First-principles data

Crystal	Space group	Case	Method	Remark	Result
vacancy-compensated Er-doped Pca2₁ Hf0.5Zr0.5O2, Er on 6.25% of cation sites and vacancies on 1.56% of O sites	-	(001) growth plane, 0% biaxial strain, disorder represented by a single quasi-random Hf15Zr15Er2O63 supercell	r2SCAN+rVV10	-	effective CN of O 3.4; d_mean(O), bond length 2.140 Å
gas-phase reaction NHCHCHNH → NHCHCHN + H	-	-	r2SCAN+rVV10//PBE0-D3(BJ)	-	Δ_rH(298 K) 362.8 kJ mol⁻¹
the aqueous cleavage of the Si-O bond of Si(OSiH3)3-OH (a cluster model of SiO2) by HF	-	3 further explicit waters, etchant at 1 mol/L, associative path	ωB97M-V/C-PCM//B3LYP-D4	this method missed its lab check	free energy of activation ΔG_act (25 °C, max. rise from reactants or any prior minimum) 67.4 kJ mol⁻¹; log10 of the per-bond transition state theory rate in s⁻¹ at 25 °C in 1 M etchant 1.0
amorphous indium gallium oxide with an atomic In:Ga ratio of 1:1	-	In atom (neighbours O at 2.06, 2.07, 2.10, 2.10 and 2.42 Å; nearest metal Ga at 3.02 Å; 3.28 Å from the defect) at interstitial H (charge +1; as a hydroxyl; nearest metals In at 2.7 Å, In at 2.7 Å, In at 2.7 Å, Ga at 3.0 Å and In at 3.3 Å)	r²SCAN	not checked against measurements; a learned potential made the glass; without the cell's charged background, about 0.2 eV higher per unit of positive charge; with the core hole its sign may differ	initial-state ΔBE(In 1s) vs. the In mean in the defect-free film 0.23 eV; initial-state indium 1s core-electron binding energy minus that of the same atom without the defect 0.36 eV
monoclinic HfO2	P21/c	Al on Hf's site next to N on O's site, charge +3, at a 3-fold site of O, C1 symmetry, local vibrational mode: the 2nd highest of 2, an asymmetric O-N-O stretch	r²SCAN	its lab check passed, but had no case like this	vibrational frequency in the harmonic approximation 973 cm⁻¹; localised-mode wavenumber in the harmonic approximation for ¹⁵N rather than ¹⁴N on the defect's N site 953 cm⁻¹; harmonic frequency ω with an O atom 1.37 Å away from the defect's N labeled as ¹⁸O instead of ¹⁶O 959 cm⁻¹
CH3CH* dissociation to CH3C* + H* at the (211) surface of rhodium	-	-	rev-vdW-DF2	this method missed its lab check	activation energy from the adsorbed reactant 0.19 eV
amorphous gallium zinc oxide with an atomic Ga:Zn ratio of 2:1	-	Ga atom (neighbours O at 1.85, 1.88, 1.89 and 1.96 Å; H at 1.88 and 2.13 Å; nearest metal Ga at 2.98 Å; 1.88 Å from the defect) at an O vacancy holding two H (charge +1; as two H on metals; the missing O was bonded to 2 Ga and 1 Zn; nearest metals Zn at 1.8 Å, Ga at 1.9 Å, Ga at 2.2 Å, Ga at 3.0 Å and Ga at 3.3 Å)	LAK on r2SCAN geometries	a learned potential made the glass; the structure isn't a minimum in HSE06; the isotropic part lacks core polarization; this form is never the stable one in HSE06	isotropic average Tr(A)/3 of the ⁶⁹Ga hyperfine tensor -47.3 MHz; principal ⁶⁹Ga hyperfine coupling constant of smallest magnitude -31.1 MHz; ⁶⁹Ga HFC tensor principal value of intermediate magnitude -55.2 MHz; largest-magnitude principal value of the ⁶⁹Ga hyperfine tensor -55.4 MHz
β-Si3N4(0001) with 6.0 NH2 and 6.0 NH per nm²	-	Cl atom (bonded to Ta; accepting an H bond from N; one of 4 alike) of intact adsorbed TaCl5, coverage 0.67 per nm²	PBEsol ΔSCF on r2SCAN+rVV10 geometries	its lab check passed, but had no case like this; a bond of the surface opens	Cl 2p3/2 core-electron binding energy (CEBE) from the adsorbate-free substrate's vacuum level on a scale anchored to one measured line 202.04 eV